DFT results

the reaction RuCp2* → Ru(Cp)* + (Cp)* on Ru(10-11) | optB88-vdW//rev-vdW-DF2 (remark: the same calculation in rev-vdW-DF2 missed its lab check; the saddle is mainly another motion than the bond's breaking) | transition-state energy relative to the adsorbed reactant: 1.22 eV | energy of the activated complex relative to the reactant in the gas phase: -0.05 eV